First-principles data

| Crystal | Symmetry | System | Functional | Remark | Result |
|---|---|---|---|---|---|
| clean (110) facet of W | - | reaction [C6H5N]H* + Ta(NMe2)5 → [C6H5N]Ta(NMe2)4* + HNMe2 (Ta(NMe2)5 = pentakis(dimethylamido)tantalum) at a full inhibitor layer of aniline (bound by aniline → C6H6N* + ½ H2; 2.0 per nm²), 1.48 nm² supercell | optB88-vdW//r²SCAN+rVV10 | not checked against measurements; an unconfirmed saddle | energy of the transition state with respect to the separated reactants -0.43 eV; activation barrier from the adsorbed state 0.84 eV |
| amorphous SiBCN with 8% H (modelled as Si28B24N54C8H10) | - | reaction Si-N + NH3 → Si-NH2 + H-N of one molecule with one Si-N bond, at one 1.74 Å bond picked as typical, with the attacked Si bonded to 4 N, and the leaving N to 1 B and 2 Si at angles of 116° and 121° to the bond | rev-vdW-DF2 on r²SCAN+rVV10 geometries | the same calculation in r2SCAN+rVV10 missed its lab check on reaction energies; the glass is a bond-switching model; other bonds change too; this glass's gap and easiest reactions may be those of defects; the attacked bond doesn't fully break | ΔE_rxn (vs. free molecule + empty glass, negative = favourable) 1.58 eV |
| clean Mo(110) surface versus an a-SiO2 surface with 4.1 OH groups per nm² | - | initial uptake of MoOCl4 after the inhibitor bis(dimethylamino)dimethylsilane (100 Pa; a layer with a one-molecule gap in each cell wherever it stays), p_precursor = 10 Pa | transition-state theory on rev-vdW-DF2//r²SCAN+rVV10 (no better than guessing on published processes) | this method missed its lab check on sticking probabilities; first steps on ideal surfaces, not a film's selectivity; one patch of a glass that a learned potential made; the slab has a lower form; this approach missed its lab check on selectivity; uptake on Mo(110) is rough | log10[uptake rate on Mo(110) / uptake rate on SiO2] at 250 °C 7.3 |
| an extra Ni atom in hydrogenated amorphous silicon nitride (SiN:H) with 20% H | - | charge -1, mean over cells' lowest sites | r²SCAN | this method missed its lab check; the glass is a bond-switching model; the guest binds to a flaw of the glass in some cells | separation of the nickel atom from its closest neighbor 1.54 Å |
| amorphous In-Zn-O with In:Zn = 1:3 | - | O atom (bonded to 1 In and 3 Zn at 1.98 to 2.20 Å), defect-free quenched configuration #2 | HSE06 on r²SCAN geometries | such values missed their lab check; a learned potential made the glass | nuclear quadrupole coupling constant C_Q of ¹⁷O -4.63 MHz |
| MeC(NMe)2* + H2O* → MeC(NMe)(NHMe)* + OH* on Ru(10-11) | - | HMe-amd: N,N'-dimethylacetamidine, Me-amd: N,N'-dimethylacetamidinate | rev-vdW-DF2 | - | stretched O-H bond length in the TS geometry (bond breaking) 1.03 Å; N-H separation at the saddle point for the nascent bond 1.71 Å; magnitude of the imaginary vibrational wavenumber at the saddle point, slab kept rigid 162 cm^-1; net adsorbate charge at the transition state from Bader analysis -0.70 e; ΔE_ZPE‡ for the forward reaction -0.02 eV |
| CdCl2-type NiI2 | R-3m | - | rev-vdW-DF2 | not checked against measurements; open d shells are described poorly without a U | ΔHf (from solid Ni and I₂ gas) -0.39 eV per atom |
| amorphous indium gallium zinc oxide with an atomic ratio of In:Ga:Zn = 10:1:1 | - | In atom (bonded to 6 O; to 5 O without the defect; 2.58 Å from the defect) at interstitial H (charge +1; as a hydroxyl; nearest metals In at 2.5 Å, In at 2.6 Å, In at 2.6 Å, In at 2.9 Å and In at 3.1 Å) | r²SCAN | not checked against measurements; a learned potential made the glass; without the cell's charged background, about 0.2 eV higher per unit of positive charge; with the core hole its sign may differ | In 1s binding energy shift in the initial-state approximation, relative to the In mean in the pristine film 0.37 eV; initial-state In 1s core-level binding energy shift relative to the same atom in the defect-free structure 0.00 eV |
| amorphous indium gallium zinc oxide with an atomic ratio of In:Ga:Zn = 1:3:6 | - | O atom (bonded to 1 In, 1 Ga and 2 Zn at 1.81 to 2.49 Å), defect-free quenched configuration #4 | r²SCAN with semicore states | such values missed their lab check; a learned potential made the glass | nuclear quadrupole coupling constant C_Q of ¹⁷O -2.08 MHz |
| SiF3CH3 adsorbed on the Si-terminated TaSi2(10-12) surface | - | - | detailed balance with unit sticking on rev-vdW-DF2 | this method missed its lab check on binding energies | log10 of the desorption rate constant in s⁻¹ at 200 °C 12.6; log10 of the desorption rate constant in s⁻¹ at 300 °C 13.0; log10 of the desorption rate constant in s⁻¹ at 400 °C 13.2 |
| amorphous WO3 with 4.1 OH per nm² (a model of tungsten's native oxide) | - | reaction Ru(cymene)(chd) → Ru(cymene)* + chd (Ru(cymene)(chd) = (1,3-cyclohexadiene)(p-cymene)ruthenium), 1.46 nm² cell | rev-vdW-DF2//r²SCAN+rVV10 | r2SCAN+rVV10 missed its lab check on barriers; a lower path may exist; an electron probably moves on adsorption; from a constrained structure, not a true saddle; one patch of a glass that a learned potential made; the adsorbed molecule is an ion | activation barrier from the adsorbed state 1.92 eV |
| gaseous MoF3Cl3⁺ | - | doublet, cation of: trichlorotrifluoromolybdenum | ωB97X-D3(BJ) | - | minimum bond angle θ(Cl–Mo–F) 86 degrees; largest Cl–Mo–F bond angle 153 degrees; smallest fluorine–molybdenum–fluorine angle 88 degrees; max. bond angle F-Mo-F 172 degrees |
| hydroxylated monoclinic HfO2(-111), with 2.3 terminal OH and 2.3 bridging OH per nm² | - | O atom (in C5H13O2Si; bonded to C and Si, and to Hf of the surface; one of 2 alike) of the adsorbed product of the step O-H* + Si(nPr)(OMe)3 → O-Si(nPr)(OMe)2* + MeOH, coverage 0.76 per nm² | PBEsol ΔSCF on r²SCAN+rVV10 geometries | its lab check passed, but had no case like this; the product may have lower forms | O 1s core ionization energy (relative to the vacuum level of the surface with no adsorbate, calibrated using one experimental peak) 537.40 eV; ΔBE(O 1s) vs. the substrate peak 2.05 eV |
| reaction Ti(CH2)* → Ti* + CH2* on Si-terminated C49-TiSi2(021) (axes a < c < b) | - | - | harmonic transition-state theory on RPBE//rev-vdW-DF2 | the saddle has no imaginary mode on a rigid slab; an earlier saddle may be higher | log10(k1/s⁻¹), forward step, T = 200 °C 10.1; log10(k1/s⁻¹), forward step, T = 300 °C 10.6; log10(k1/s⁻¹), forward step, T = 400 °C 10.9; log10 of the reverse rate constant in s⁻¹ at 300 °C, per site at unit coverages 9.6 |
| amorphous indium gallium zinc oxide with an atomic ratio of In:Ga:Zn = 1:4:1 | - | Ga atom (with a share of the trapped electrons; neighbours O at 1.92, 1.94 and 1.96 Å; nearest metal In at 2.74 Å; 1.7 Å from the defect) at an O vacancy holding one H (charge -1; as H on metal; the missing O was bonded to 1 In and 2 Ga; nearest metals Ga at 1.7 Å, In at 1.8 Å, Ga at 2.3 Å, Ga at 3.2 Å and Ga at 3.3 Å) | r²SCAN | a learned potential made the glass; metals trap two of the electrons, and in HSE06 such forms are almost never as stable as charge +1 | defect-induced increase in the s-electron population of the atom's sphere 0.15 |
| bare α-Al2O3(0001) | - | F atom (bonded to C; one of 3 alike) of intact adsorbed CF4, coverage 0.73 per nm² | r²SCAN ΔSCF on r²SCAN+rVV10 geometries | its lab check passed, but had no case like this | F 1s core ionization energy (relative to the vacuum level of the surface with no adsorbate, calibrated using one experimental peak) 695.33 eV |
| 4H-SiC | - | Ti(i), ground-state configuration in each charge state | r²SCAN | the spin is unsure; not checked against measurements | relaxation volume ΔV_rel of the 0 charge state 13.1 Å³; rate of change of formation energy with (001) in-plane biaxial tensile strain at charge 0 -480 meV/%; strain derivative of the defect formation energy for uniaxial stress along [100] (tensile strain positive), charge state 0, minimum over defect orientations -245 meV/%; rate of change of the formation energy with uniaxial-stress tensile strain along [100], q = 0, highest value over orientations -165 meV/% |
| a-SiO2 (4.1 OH/nm²) | - | reaction O-H* + Hf(NEtMe)4 → O-Hf(NEtMe)3* + HNEtMe (Hf(NEtMe)4 = tetrakis(ethylmethylamido)hafnium) at a full inhibitor layer of butylphosphonic acid (bound by BuPO3H2 + OH* → PC4H10O3* + H2O; 3.4 per nm²), less one molecule per cell,, 1.45 nm² supercell | ωB97M-V//r²SCAN+rVV10 | not checked against measurements; one patch of a glass that a learned potential made; the separated products may be too high; the slab has a lower form | reaction energy from the separated reactants to the separated products -1.34 eV |
| 2H-stacked MoTe2 (P63/mmc) in which rhenium substitutes for 4.17% of the molybdenum atoms (impurity density 5.4×10²⁰ cm⁻³) | - | bulk layered crystal, periodic array of neutral dopants, at the undoped r2SCAN+rVV10 lattice, site symmetry mm2, no spin-orbit coupling | r²SCAN on r²SCAN+rVV10 geometries | not checked against measurements; another form is close in energy, and other methods may prefer it | calculated average majority-spin in-gap impurity band energy relative to the VBM 0.51 eV; calculated in-gap impurity band minimum above the VBM (majority spin) 0.35 eV; calculated in-gap impurity band (IB) upper edge for majority spin (VBM = 0) 0.58 eV; fractional occupation of the majority-spin impurity band in the band gap 100 %; Re site-projected character of the majority-spin impurity band (IB) within the bandgap 26 %; contribution of the atoms neighboring Re to the majority-spin in-gap impurity band 11 % |
| monoclinic InGaZnO4 | No. 10 | Co(Ga), no cation disorder, net spin moment per supercell 3 μB in charge state +1 and 4 μB in charge state 0 | HISS | the spin is unsure; a lower electronic state was found; such values missed their lab check | vertical emission energy for radiative electron capture at charge state +1 2.35 eV; Franck-Condon photoionization energy for hole release from charge +1 1.69 eV |
| hydrogenated amorphous silicon, with 10% H (modelled as H12Si108) | - | reaction Si-Si + H2 → Si-H + H-Si of one molecule with one Si-Si bond, mean over 3 typical bonds | rev-vdW-DF2 on r²SCAN+rVV10 geometries | barely checked against measurements; a learned potential made the glass; probably about 0.2 eV too low, to judge by coupled cluster on molecules | transition-state energy above the molecule's lowest state beside the bond 1.74 eV |
| amorphous In-Zn-O with In:Zn = 1:1 | - | In atom (bonded to 6 O; 3.43 Å from the defect) at interstitial H (charge -1; as a hydroxyl; nearest metals In at 2.7 Å, In at 2.7 Å, In at 2.9 Å, In at 3.1 Å and Zn at 3.1 Å) | LAK on r²SCAN geometries | such values missed their lab check, which had only other elements; a learned potential made the glass; it may ionize in a larger cell; metals trap two of the electrons, and in HSE06 such forms are almost never as stable as charge +1; includes a lasting rearrangement of the glass | QCC C_Q for In-115 148 MHz |
| amorphous Si3N4 surface with 4.3 NH2 nm⁻² and 4.3 NH nm⁻² | - | aniline adsorbed, 1.16 nm² surface unit cell, gas-phase pressure of 10 Pa | transition-state theory on r²SCAN+rVV10 | not checked against measurements; one patch of a glass that a learned potential made; the reference surface relaxed to a lower form; the slab has a lower form | log10 θeq of the intact molecule at 250 °C, neglecting reactions -5.2 |
| polar orthorhombic (Pca21) ZrO2 with Gd on 3.12% of the cation sites and Nb on 3.12% of the cation sites | - | stress-free, one quasi-random Zr30GdNbO64 cell, uniform polarization reversal with the polar and spacer layers swapping roles | GGA-PBEsol | the same calculation in r2SCAN+rVV10 missed its lab check; another path to the same state is lower; real films switch at far lower fields | intrinsic Ec from the steepest slope of the path (forward) 14.1 MV/cm; intrinsic coercive field from max. dE/dP along the path, backward switching 13.0 MV/cm |